Simulation summary

In–P bond cleavage in InCl2(H2O)-PH2 (a cluster model of InP) by OH⁻ in aqueous solution, 3 further explicit waters, etchant at 1 mol/L, hydrolysis | LC-ωPBE-D3(BJ)/SMD//B3LYP-D4 (remark: this method missed its lab check; includes the metal's uptake of water; the metal may hold too few waters) | ΔG of the product complex vs. separated reactants (25 °C): -16.0 kJ mol⁻¹
cubic Y2O3, W at an interstitial site, in the lowest form on its migration path | r2SCAN (remark: the supercell may bias an open shell's anisotropy; not checked against measurements) | algebraically smallest eigenvalue of Pij, the elastic dipole tensor, in the +2 charge state with EF at the valence-band edge (positive if the crystal expands): 6.4 eV | middle eigenvalue of the elastic dipole tensor, charge state +2, EF at the valence band maximum (positive for lattice expansion): 10.3 eV | largest principal value of the elastic dipole tensor in charge state +2 with the Fermi level at the VBM (positive for lattice expansion): 14.2 eV
AlN, defect pair of Hf substituting for Al and Ga substituting for Al, in its lowest form at each charge | r2SCAN (remark: not checked against measurements) | transition level ε(+1/0) measured from the VBM: 4.32 eV | pressure coefficient of the (+1/0) transition level relative to the valence band maximum: 10 meV/GPa | linear pressure coefficient of E_CBM − ε(+1/0): 32 meV/GPa
m-ZrO2(-111), initially bare, θ(HBr) = 10.5 nm⁻², removal of one surface atom as H2O(g), 1.33 nm² cell | r²SCAN+rVV10 (remark: not checked against measurements; a rebuilt layer, which a real surface needn't reach; an upper bound) | removal energy at the easiest site found, with any ligands taken from the surface: 0.70 eV
CH3-functionalized amorphous SiO2 (4.1 Si-CH3 per nm²), one impact of a neutral 25 eV Xe atom, incident along the normal, on a line that passes 0.98 Å from H 1.2 Å above the top and 1.54 Å from H 1.4 Å above the top, slab at 0 K | r²SCAN+rVV10 on r²SCAN geometries (remark: not checked against measurements; a longer run might end differently; one trajectory, not a mean; a learned potential made the glass) | post-impact energy change, relaxed slab holding the Xe plus departed species at rest, referenced to the pristine slab plus free projectile: 1.40 eV
1T-HfS2 (#164), C substituting for Hf | DD-RSH-CAM (remark: a charge may not be stable) | transition level ε(0/-1) measured from the VBM: 1.68 eV | transition level ε(0/-1) measured down from the CBM: 0.39 eV | transition level ε(-1/-2) measured from the VBM: 1.69 eV | transition level ε(-1/-2) measured down from the CBM: 0.37 eV
SiHCl3* → SiHCl2* + Cl* on the Ni-terminated (100) surface of δ-Ni2Si (b < a < c setting) with 5.7 CO/nm² preadsorbed, 1.05 nm² cell | harmonic transition-state theory on RPBE//rev-vdW-DF2 (remark: the layer rearranges into a higher form than its reference, and a lower one may exist; the saddle has no imaginary mode on a rigid slab; the barrier may be too low, as DFT didn't follow the whole path) | log10 of the reverse rate coefficient in s⁻¹ per surface site at 300 °C, for unit coverages of the reacting species: 1.5
rutile TiO2 (#136), Cr substituting for Ti, charge 0, spin 1, about C2 symmetry, nucleus: Ti with 6 O at 1.90 to 2.01 Å, 2.93 Å from the atom with the most spin, mean of 2 alike | DD-PBE0 on HSE06 geometries (remark: hardly checked against measurements for such a metal) | isotropic HFCC of titanium-47: -3.04 MHz | A_dip(⁴⁷Ti) (A∥ = A_iso + 2A_dip): -0.24 MHz
amorphous 10:1:1 indium-gallium-zinc oxide, O atom (neighbours Zn at 2.05 Å (which has 4 O), In at 2.21 Å (5 O), In at 2.22 Å (5 O), In at 2.27 Å (5 O); 1.64 Å from the defect) at an O vacancy (charge +2; the missing O was bonded to 2 In and 1 Zn; nearest metals Zn at 1.9 Å, In at 2.2 Å, In at 2.3 Å, In at 3.2 Å and In at 3.5 Å) | HSE06 on r²SCAN geometries (remark: such values missed their lab check; a learned potential made the glass) | ¹⁷O quadrupolar coupling constant C_Q: -2.23 MHz | asymmetry parameter η of the electric field gradient tensor: 0.52
CHCC* fragmentation step giving CH* + C2* on a Ti5Si3(0001) slab with an Si/Ti mixed termination | rev-vdW-DF2 (remark: not checked against measurements; the program warned about an electronic state; an adsorbed atom has sunk below the surface) | ΔrE for separately adsorbed species: -1.58 eV
Ge, defect pair of a substitutional C dopant and a substitutional Bi dopant, at the measured lattice, charge -1, atom: Bi with 3 Ge at 2.71 to 2.73 Å and 1 C at 2.72 Å, part of the defect | r²SCAN ΔSCF (remark: such values missed their lab check, which had only other elements; one k-point can split like atoms by about 0.3 eV; the frozen core may make Bi's shifts too large) | Bi 4f binding energy minus that of bismuth substituting for germanium in charge state +1: -1.03 eV | initial-state contribution to the Bi 4f core-level shift relative to substitutional Bi on the Ge site in charge state +1: -0.94 eV | core-hole screening contribution to the Bi 4f binding-energy shift with respect to substitutional Bi_Ge with charge +1: -0.09 eV
Y-doped antipolar orthorhombic Pbca ZrO2 with 12.5% Y on the cation sites and 3.12% charge-compensating O vacancies on the O sites, clamped to the polar phase's (001) plane at 0% biaxial strain, in its own lowest orientation, one quasi-random Zr28Y4O62 cell | r2SCAN (remark: not checked against measurements) | shortest axis of the pseudocubic unit cell: 5.107 Å | intermediate pseudo-cubic cell parameter: 5.112 Å | longest cell edge in the pseudocubic setting: 5.298 Å
intermediate of the gas-phase oxidative addition Ru(Me-amd)2(CO) + CH4 → RuH(Me-amd)2(CH3)(CO), singlet, with both the old and the new bonds; Me-amd: N,N'-dimethylacetamidinate | r²SCAN-D4//ωB97X-D3(BJ) (remark: not checked against measurements) | relative enthalpy at 298 K (vs. separated reactants): -7.2 kJ mol⁻¹
Ga DB (N_3 back-bonds) with added H near the HfO2/GaN(0001) interface, 0.7 Å into the GaN from interface 1, the Ga face, (0001), of GaN against HfO2 | HISS (remark: one site in one model; a lower structure may be missing; not checked against measurements) | passivation reaction energy relative to H2 molecules, with the Fermi level at GaN midgap (negative if exothermic): 0.00 eV
RuO4 adsorption complex on hydroxylated rutile SnO2(110) (4.7 terminal OH/nm², 4.7 bridging OH/nm²), coverage 0.78 per nm², intact | ωB97M-V//r²SCAN+rVV10 (remark: not checked against measurements; depends on the slab's thickness) | adsorption energy, defined as E(adsorbate/surface) − E(surface) − E(free adsorbate): -0.44 eV
hydroxylated hexagonal La2O3(0001) (10.0 OH/nm²), surface O atom (bonded to 3 La, and to C of the adsorbate; 0.3 Å below the adsorbate-free surface's top heavy atom) beside intact adsorbed acetylacetone (enol), coverage 0.83 per nm² | r²SCAN ΔSCF on r²SCAN+rVV10 geometries (remark: its lab check passed, but had no case like this; one of several forms of this termination; the surface is metastable, as it has a lower form; the substrate's O line converged slowly; at best metastable, as a reacted form is lower; a bond of the surface opens; a little less sure, as it converged slowly) | O 1s binding energy shift relative to the substrate peak: 1.86 eV | relaxation contribution to the O 1s chemical shift with respect to the substrate peak: 0.89 eV
reaction Al(N(CH3)2)3* → Al(N(CH3)2)2* + N(CH3)2* on Al/Ni-terminated NiAl(110) precovered with 3.0 (EtCp) per nm², 1.64 nm² cell | RPBE//rev-vdW-DF2 (remark: the layer rearranges into a higher form than its reference, and a lower one may exist) | Ea,app (from the gas-phase reactant): 4.01 eV
AlInP2 (#115), Ag substituting for In | DD-RSH-CAM | zero-phonon line energy E_ZPL for capture of an electron by the defect with charge -1: 1.29 eV | Franck–Condon shift for electron capture at charge -1: 0.17 eV | ⟨ħω⟩ (e⁻ capture, initial q = -1): 37 meV | lower limit on the Huang–Rhys factor for electron capture by a center of charge -1: 4.7 | classical NMP barrier (e⁻ capture, initial charge state -1): 1.82 eV | peak photon energy emitted if electron capture by the -1 charge state is radiative: 1.12 eV
zircon-type HfSiO4, defect pair of an O vacancy and P substituting for Si, charge -1, atom: Hf with 7 O at 1.99 to 2.36 Å, 2.3 Å from the defect | r2SCAN | QTAIM atomic charge of Hf in the ground state: 2.67 e | Bader charge difference Δq of Hf (defective minus pristine crystal): -0.07 e
Pca2₁ Hf0.5Zr0.5O2 with 12.5% La on cation sites, compensated by vacancies on 3.12% of O sites, clamped to the polar phase's (001) plane at -2% biaxial strain, in its own lowest orientation, one quasi-random Hf14Zr14La4O62 cell | HSE06 on r²SCAN+rVV10 geometries (remark: not checked against measurements) | calculated band-gap energy (counting any defect levels): 5.42 eV
sinoite (Si2N2O), defect pair of B substituting for Si and Al substituting for Si, in its lowest form at each charge | DD-r²SCAN (remark: not checked against measurements) | defect relaxation volume for q = 0: -1.7 Å³
TiAl3 (#139), isolated [001] nanowire with a diameter of 0.75 nm, made, D022 structure, 24 atoms per repeat, as Al18Ti6, 300 K, current along the wire | PBEsol on rescaled r²SCAN geometries (remark: not checked against measurements; partly reconstructed from the ideal cut) | ballistic Landauer conductance: 1.34 G₀ | specific ballistic conductance Gb/A: 0.237 ×10¹⁵ S/m² | area-normalized ballistic conductance relative to bulk: 0.473 | CRTA conductivity divided by the bulk value at identical τ: 0.163 | relative contribution of the majority spin channel to the total ballistic conductance: 13 %
intermediate in the aqueous cleavage of the Si-H bond of Si(GeH3)3-H (a cluster model of SiGe) by NH2O⁻, 3 further explicit waters, etchant at 1 mol/L, associative path; at this point: adduct | ωB97M-V/SMD//B3LYP-D4 | Wiberg index of the scissile Si–H bond to the leaving group: 0.88 | charge of the central Si in Knizia's intrinsic atomic orbital scheme: 0.46 e | q_IAO(leaving H): -0.16 e | Wiberg bond order of the new Si–O bond: 0.39
gaseous BCl(OCH3)2 | ωB97X-D3(BJ) | electric dipole moment: 2.46 D